First-principles data

According to SevenNet-0 (machine-learned potential), the SnSiO4(100) surface (P-421m, tetragonal) (4.5 Å film) has a γ_surf of 0.27 J m⁻². At the HSE03 level, a sheet of theophrastite (H2NiO2) (2 layers) shows an ionization energy of 4.03 eV. According to DFT-PBE, a neutral vacant copper site (VCu) in MgCuSn (F-43m, cubic) (24-atom cell, from the pure elements) (remark: doubtful) has an E_f of 0.75 eV. According to DFT (LDA), substitutional aluminum on the silicon site (AlSi) (site 3 of 3) in 6H-SiC (1 in 24) (remark: doubtful: it includes the strain energy of another functional's geometry) has a substitutional energy of 1.77 eV. According to DFT-r2SCAN, SnGe4Si7 (P1, triclinic) has a calculated largest spacing between adjacent energy levels near the Fermi level of 0.410 eV and a calculated ε(lowest unoccupied) − ε(highest occupied) of 0.410 eV. According to DFT-PBE, the (10-10) surface of HgTe (P3221) (11.0 Å film) has a γ_surf of 0.13 J m⁻². According to HSEsol, a neutral Ti interstitial in half-Heusler TiPtGe (F-43m) (48-atom cell) has a calculated ε(lowest unoccupied) − ε(highest occupied) of 0.000 eV, a total magnetic moment per cell of 4 Bohr magnetons and a maximum local spin moment of 1.286 Bohr magnetons. According to rev-vdW-DF2, a sheet of δ-GaSe (P63mc) (2 layers) has a conduction-band effective mass of 0.13 m_e. According to DFT-r2SCAN, the WMo(001) surface (Imma, orthorhombic) (4.5 Å film) has a WF of 4.52 eV. According to SevenNet-l3i5 (machine-learned potential), Ge2MoCrTe6 (R3, rhombohedral) (remark: doubtful: it includes the strain energy of another functional's geometry) has a ΔH_f of -0.10 eV atom⁻¹. At the TPSS level, Sn4SiGe5 (Imm2) shows a N(E) within ~0.4 eV of E_F of 0.101 states/eV per atom. At the DFT-PBEsol level, Ga2AsN (Cm, monoclinic) shows a ΔH_f of -0.27 eV atom⁻¹. At the DFT (LDA) level, a sheet of FeCoO4 (P2/m, monoclinic) (1 layer) shows a N(E) within ~0.2 eV of E_F of 0.660 states/eV per atom, a spin polarization ratio near the Fermi energy of -82.12 % and a maximum local spin moment of 1.813 Bohr magnetons. According to DFT-PBEsol, substitutional phosphorus on the oxygen site (PO) in rutile (TiO2) (1 in 16) has a total magnetic moment per cell of 1 Bohr magnetons and a maximum local spin moment of 0.329 Bohr magnetons. According to DFT-PBEsol, TiSiO4 (C2, monoclinic) has a unit-cell edge length a of 5.593 Å, a unit cell dimension b of 9.686 Å and a c-axis lattice parameter of 9.082 Å. At the DFT-PBE level, the (110) surface of HfTi3 (P4/mmm) (6.4 Å film) shows a γ_surf of 1.57 J m⁻².